| formula | space group | system | theory | remark | density of states within about 0.4 eV of the Fermi level [states/eV per atom] | spin polarisation near the Fermi level [%] | net spin moment of the cell [μB] | largest spin moment on one atom [μB] |
|---|---|---|---|---|---|---|---|---|
| Fe3Co2Ni5 | P3m1 | Zn substituting for Co (next to 6 Co and 6 Ni), 25% Zn | r²SCAN | - | 0.909 | -67.49 | 28.53 | 2.782 |
| rhombohedral Zn₂SbNi₃O₈ | No. 166 | Au_Zn center, 1 in 4 | r2SCAN+rVV10 | not the ground state | 0.260 | 89.19 | 9 | 1.437 |